Compound & Symmetry & Case & Functional & Remark & E$_a$ for diffusion at constant c$_v$ [eV] \\
\hline
cubic Al2 Pt1 & Fm$\bar{3}$m & vacancy-mediated migration of Ta, on the Al sublattice, in a pair with one Al vacancy & PBEsol on r2SCAN geometries & the same calculation in r2SCAN missed its lab check & 1.23 \\
orthorhombic Si2 Zr1 & Cmcm & vacancy-mediated migration of Mo, on Zr's site, paired with a Zr vacancy, axes c < a < b & optB86b-vdW on r2SCAN geometries & the same calculation in r2SCAN missed its lab check; an upper bound & 4.30 \\